Calculated properties

- Cu2Sr (I41/amd): DFT-PBEsol (ρλ)_c 11.01 10⁻¹⁶ Ω m²
- Ag2CsRbS2 (P4mm): PET-MAD-S 1.6 (machine-learned potential) (remark: without LO-TO splitting) highest optical phonon frequency at Γ 209 cm^-1
- TiAs2O6F2 (P-3): SCAN+rVV10 computed Eg (direct) 3.717 eV
- GaLiO6Si2 (C222), on the lattice of LiAlSi2O6: sX-LDA computed Eg (direct) 6.417 eV
- SrMgO2 (P4/mmm): rigid-ion Morse (force field) bulk elastic modulus 96 GPa
- Ag2B2SeTe3 (C2): DFT-PBEsol average volume per atom 22.0 Å3/atom
- Ir2CuAl4 (R-3m): DFT-r2SCAN E_f -0.77 eV per atom
- MnO3Sr2 (Immm), +1% uniaxial strain along [010]: DFT-HSE06 computed bandgap 0.00 eV